First-principles data

An O atom (bonded to 2 In and 2 Zn at 1.91 to 2.30 Å) in amorphous InGaZnO_x (In/Ga/Zn molar ratio 1/1/2) (non-defective cell, melt-quench realization 6) was studied in r²SCAN with semicore states (remark: such values missed their lab check; a learned potential made the glass), where its quadrupole coupling C_Q of ¹⁷O equals -1.95 MHz.
An O atom (bonded to 1 In, 2 Ga and 1 Zn; to 1 In and 2 Ga without the defect; 3.90 Å from the defect) at an O vacancy (charge +2; the missing O was bonded to 2 In and 1 Zn; nearest metals In at 2.2 Å, Zn at 2.3 Å, In at 2.4 Å, Ga at 3.2 Å and In at 3.5 Å) in InGaZnO4 (amorphous, low density, 4.75 g/cm³) was studied in DFT (r2SCAN) (remark: such values missed their lab check; a learned potential made the glass; includes a lasting rearrangement of the glass), where its quadrupole coupling C_Q of ¹⁷O equals 4.70 MHz and its field-gradient asymmetry η equals 0.34.
Within DFT (r2SCAN), an O atom (bonded to 1 In, 1 Ga and 1 Zn at 1.83 to 2.09 Å) in amorphous In-Ga-Zn oxide (In:Ga:Zn = 2:1:1) (defect-free, quenched sample 1) (remark: such values missed their lab check; a learned potential made the glass) is found to have a quadrupole coupling C_Q of ¹⁷O of 5.18 MHz and a field-gradient asymmetry η of 0.83.
An O atom (bonded to 4 In; 3.02 Å from the defect) at an O vacancy holding two H (charge 0; as two H on metals; the missing O was bonded to 4 In; nearest metals In at 2.1 Å, In at 2.4 Å, In at 2.7 Å, In at 2.8 Å and In at 3.5 Å) in a-In2O3 was studied in LAK on r²SCAN geometries (remark: such values missed their lab check; a learned potential made the glass; includes a lasting rearrangement of the glass), where its quadrupole coupling C_Q of ¹⁷O equals 1.63 MHz.
Within LAK on r²SCAN geometries, an O atom (bonded to 2 Ga and 1 Zn at 1.81 to 2.00 Å) in amorphous InGaZnO_x (In/Ga/Zn molar ratio 1/4/1) (non-defective cell, melt-quench realization 2) (remark: such values missed their lab check; a learned potential made the glass) is found to have a quadrupole coupling C_Q of ¹⁷O of 4.46 MHz.
Within r²SCAN with semicore states, an O atom (bonded to 1 In and 3 Zn at 1.92 to 2.14 Å) in amorphous In-Ga-Zn oxide (In:Ga:Zn = 5:1:6) (defect-free, quenched sample 2) (remark: such values missed their lab check; a learned potential made the glass) is found to have a quadrupole coupling C_Q of ¹⁷O of -3.22 MHz.
Within LAK on r²SCAN geometries, an O atom (neighbours Zn at 1.93 Å (which has 4 O), Ga at 1.96 Å (4 O), In at 2.14 Å (5 O), In at 2.58 Å (6 O); 2.04 Å from the defect) at an O vacancy holding one H (charge -1; as H on metal; the missing O was bonded to 1 In, 2 Ga and 1 Zn; nearest metals Ga at 1.8 Å, In at 2.0 Å, In at 2.2 Å, Zn at 2.5 Å and In at 3.2 Å) in amorphous InGaZnO_x (In/Ga/Zn molar ratio 1/2/1) (remark: such values missed their lab check; a learned potential made the glass; the structure isn't a minimum in HSE06; metals trap two of the electrons, and in HSE06 such forms are almost never as stable as charge +1) is found to have a quadrupole coupling C_Q of ¹⁷O of 3.41 MHz and a field-gradient asymmetry η of 0.70.
Within HSE06 on r²SCAN geometries, an O atom (of a hydroxyl; neighbours Ga at 1.87 Å (which has 3 O), Zn at 2.03 Å (4 O), Zn at 2.15 Å (4 O); H at 1.020 Å; 1.02 Å from the defect) at an O vacancy holding two H (charge +2; as one H on metal and a hydroxyl; the missing O was bonded to 2 Ga and 1 Zn; nearest metals Ga at 1.8 Å, Ga at 1.9 Å, Zn at 2.3 Å, Zn at 2.7 Å and Zn at 3.6 Å) in amorphous oxide of Ga and Zn in the atomic ratio 1:2 (remark: such values missed their lab check; a learned potential made the glass; the sign means little, as η is near 1) is found to have a quadrupole coupling C_Q of ¹⁷O of 4.44 MHz and a field-gradient asymmetry η of 0.83.